Computed values

- a shorted capacitor of polar (Pca21) Hf0.5Zr0.5O2 (001) between Rh(110) electrodes, 8 cation planes thick, ordered alloy, fcc Rh strained to fit the film, abrupt single-domain model, polarization counted from cubic fluorite, polarized from bottom to top, with one O vacancy in the outermost layer at the bottom interface, one per 79 Å², neutral cell, planes counted from the interface that the polarization points away from: r2SCAN+rVV10 (remark: not checked against measurements) average cation charge from Bader analysis in cation layer 7 2.67 e, average cation charge from Bader analysis in cation layer 8 2.44 e
- TiN(110)/w-AlN(0001)/TiN(110) heterostructure under short-circuit boundary conditions, 8 cation monolayers, rocksalt TiN epitaxially strained to the film, atomically sharp interfaces, monodomain, layers counted along P: r2SCAN+rVV10 (remark: not checked against measurements; the electrode is strained by up to 6.0%) average cation charge from Bader analysis in cation layer 7 2.40 e, average cation charge from Bader analysis in cation layer 8 2.20 e
- capacitor at V = 0 (film: wurtzite GaN (0001), both electrodes: IrO2 (101) with O termination), 8 cation planes thick, rutile IrO2 strained to fit the film, single domain, planes counted from the interface that the polarization points away from: r2SCAN+rVV10 (remark: not checked against measurements; the electrode is strained by up to 5.6%; an interface reacted) average cation charge from Bader analysis in cation layer 7 1.61 e, average cation charge from Bader analysis in cation layer 8 1.57 e
- tetragonal (P4mm) KNbO3(001) sandwiched between short-circuited Rh(001) electrodes, 17 cation planes thick, ending in KO, fcc Rh strained to fit the film, abrupt single-domain model, planes counted from the interface that the polarization points away from: r2SCAN+rVV10 (remark: not checked against measurements) average cation charge from Bader analysis in cation layer 7 0.83 e, average cation charge from Bader analysis in cation layer 8 2.86 e, average cation charge from Bader analysis in cation layer 9 0.83 e, average cation charge from Bader analysis in cation layer 10 2.86 e, average cation charge from Bader analysis in cation layer 11 0.83 e, average cation charge from Bader analysis in cation layer 12 2.86 e